DFT results

compound  symmetry  case  theory  E_strained − E_unstrained [meV atom⁻¹]  mean in-plane normal stress in the tension-positive convention [GPa]
zincblende ZnSe  -  +1% (001) biaxial strain  Stillinger-Weber (force field)  1.319  0.937
B1 NaCl  -  -0.75% (001) biaxial strain  LDA  0.560  -0.608
B1 Li1 O2  I-42d, tetragonal  biaxially strained by +1.5% in the (001) plane, cell otherwise fixed  PET-OMAD-S (machine-learned potential)  3.540  5.109
brucite MgH2O2  P-3m1, trigonal  biaxially strained by +3% in the (0001) plane, cell otherwise fixed  r²SCAN+rVV10  8.562  6.214